Simulation summary

[DFT (r2SCAN)] cubic indium(III) phosphide (No. 216), Y atom occupying an In lattice site, charge 0, atom: In with 4 P at 2.55 to 2.56 Å, 4.2 Å from the defect: QTAIM atomic charge of In in the ground state = 0.82 e, Bader charge difference Δq of In (defective minus pristine crystal) = 0.00 e